Simulation summary

We ran r²SCAN on Ti3AlC (Pm-3m) (remark: has imaginary modes) and found that its most imaginary phonon frequency is -35 cm-1 and its highest phonon frequency is 692 cm-1.